We ran N12 on Rb2LiScF6 [Fm-3m] and found that its V/N is 14 Å^3/atom.